{"compound": "CSSc₂", "space_group": "P6₃/mmc", "method": "r²SCAN+rVV10", "ΔEf [eV per atom]": -1.64}